the Sr2FeTaO6 (010) surface (P2_1/c, no. 14) (t_film = 8.4 Å) was studied in HSE06 (remark: not the ground state), where its E_vac − E_CBM equals 3.60 eV.
A two-dimensional structure of In5GaSe3S3 (Cm, no. 8) (2 layers thick) was studied in rev-vdW-DF2, where its E_vac − E_CBM equals 4.74 eV.